{"compound": "α-cristobalite SiO2(101) with single silanols (one OH per surface Si) at 4.9 per nm²", "system": "reaction O-SiPh(OMe)2* + H2O → O-SiPh(OH)(OMe)* + MeOH (co-reactant's ligand exchange; following O-H* + SiPh(OMe)3 → O-SiPh(OMe)2* + MeOH; the grafted Si is bonded to one O of the surface), 1.63 nm² cell", "method": "r²SCAN+rVV10", "d(Si–O) at the TS (bond formed) [Å]": 1.79, "distance between H and O at the transition state, the shorter of two bonds the reaction forms [Å]": 1.26, "distance between H and O at the transition state, the longer of two bonds the reaction forms [Å]": 1.39, "transition-state interatomic distance of the O–H bond broken in the reaction, smaller of two values [Å]": 1.07, "transition-state interatomic distance of the O–H bond broken in the reaction, larger of two values [Å]": 1.16, "TS bond length of the Si–O bond that is cleaved [Å]": 1.93}
{"compound": "cubic Y2O3", "system": "Ir substituting for Y, on the 8a site with 6 O neighbours at a mean 2.28 Å, with the pure elements as reservoirs", "method": "HSE06", "remark": "a hybrid suits this metal reservoir poorly; not checked against measurements", "defect formation energy at mid-gap [eV]": 8.74, "preferred defect charge q with the electron chemical potential at mid-gap [e]": 0.00, "ΔEf(q = +3) with the Fermi energy at the VBM [eV]": 3.71, "ΔEf(q = +2) with the Fermi energy at the VBM [eV]": 4.53, "ΔEf(q = +1) with the Fermi energy at the VBM [eV]": 6.17, "ΔEf(q = 0) with the Fermi energy at the VBM [eV]": 8.74}
{"compound": "amorphous Al2O3 with 7.2 OH per 100 Å² of surface", "system": "trimethylaluminium adsorbed, 1.11 nm² cell, gas at 10 Pa", "method": "transition-state theory on rev-vdW-DF2//r²SCAN+rVV10", "remark": "not checked against measurements; includes a surface proton's move; one patch of a glass that a learned potential made; the slab has a lower form", "log10 of the equilibrium fractional coverage by the intact molecule at 250 °C, ignoring reactions": -0.4}
{"compound": "gas-phase ion-pair dissociation e⁻ + TeCl4 → TeCl3⁺ + Cl⁻ + e⁻", "method": "ωB97M-V//ωB97X-D3(BJ)", "remark": "not checked against measurements", "0 K thermochemical threshold energy [eV]": 6.66}
{"compound": "wurtzite ZnO (10-10) slab model (space group P63mc, 6 cation layers, no substrate)", "system": "2×1 cell, with 3 H2O taken up on each face per 34 Å² cell", "method": "one-shot HSE06 on r²SCAN+rVV10 orbitals and geometries", "remark": "not checked against measurements; some molecules are loosely bound and turn easily; sensitive to the arrangement of H; the k-mesh can miss a band edge", "electron affinity from the bulk CBM, averaged over both surfaces [eV]": 4.62}
{"compound": "Nb2N", "space_group": "P-31m, No. 162", "system": "Ru substituting for Nb", "method": "optB86b-vdW on r²SCAN geometries", "remark": "not checked against measurements", "Ru impurity formation energy, referenced to bulk Ru and bulk Nb [eV]": 2.10}
{"compound": "unsupported (112) thin film of I41/amd anatase TiO2 with a thickness of 6 metal-atom layers", "system": "with 1 × (O replaced by 2 F) on each face per 29 Å² cell", "method": "one-shot HSE06 on r²SCAN+rVV10 orbitals and geometries", "remark": "not checked against measurements; one-shot gaps come out too wide in this compound; the k-mesh can miss a band edge", "mean of the top- and bottom-surface EAs [eV]": 5.16, "calculated bandgap (counting any surface states) [eV]": 4.30}
{"compound": "the gas-phase dissociative ionization e⁻ + RhHCl2 → RhHCl⁺ (rearranged) + Cl + 2 e⁻", "method": "ωB97M-V//ωB97X-D3(BJ)", "remark": "not checked against measurements; a ground state's spin is unsure", "0 K thermochemical threshold energy [eV]": 10.71}
{"compound": "IrAl", "space_group": "Pm-3m, No. 221", "system": "Co substituting for Ir", "method": "r2SCAN", "Ω_rel (supercell size: 216 sites) [Å3]": -3.2, "distance from the point-defect atom to the closest aluminum atom [Å]": 2.53, "net atomic charge of the Co defect atom from Bader analysis [e]": -0.97, "m_loc(Co defect), sign relative to the total moment of the cell [μB]": 1.42}
{"compound": "Ge (Fd-3m) with Ga on 0.781% of the Ge sites (3.4×10²⁰ cm⁻³)", "system": "periodic array of neutral dopants, at the undoped r2SCAN lattice, no spin-orbit coupling, conduction band edge taken at L", "method": "LAK on r²SCAN geometries", "remark": "the same calculation in HSE06 missed its lab check", "calculated energy gap change due to doping, between the band edges of host character [eV]": -0.027}
{"compound": "isolated Ru adatom on 2 ML of pseudomorphic Nb on W(110)", "method": "transition-state theory on r²SCAN+rVV10", "remark": "not checked against measurements; the added element's arrangement is assumed", "per-path rate constant for hopping in the lowest-barrier direction at 25 °C [s⁻¹]": 400000, "per-path rate constant for hopping in the lowest-barrier direction at 100 °C [s⁻¹]": 8.3e+06, "per-path rate constant for hopping in the lowest-barrier direction at 250 °C [s⁻¹]": 2.6e+08, "per-path rate constant for hopping in the lowest-barrier direction at 400 °C [s⁻¹]": 1.7e+09}
{"compound": "V_O defect in amorphous In-Ga oxide, In/Ga = 1/1", "system": "180-atom sample no. 8", "method": "HSE06 (relaxed in HSE06) + transition-state theory with r²SCAN prefactors", "remark": "a learned potential made the glass; not checked against measurements", "Arrhenius activation energy of the defect diffusivity (q = +2, 100–400 °C) [eV]": 1.61, "log D0 (base 10, D0 in cm²/s) from the Arrhenius relation D = D0 exp(-Ea/kT), q = +2, 100 to 400 °C": -1.6}